Calculations on the reaction Ir(MeCp)(chd)* → Ir(cyclo[C(CH2)CHCHCHCH])(chd)* + H* on Ir(111) precovered with 7.4 O per nm² (1.61 nm² cell, chd: 1,3-cyclohexadiene) with harmonic transition-state theory on r2SCAN+rVV10//rev-vdW-DF2 (remark: the same calculation in rev-vdW-DF2 missed its lab check on clean surfaces' barriers; the barrier may be too high, as the path starts above the reactants' lowest state; any barrier to entering the layer is left out; may be too fast, as any rise to the separated fragments isn't counted) yield a log10 of the reactive sticking coefficient at 300 °C, neglecting site blocking by the layer of -1.8.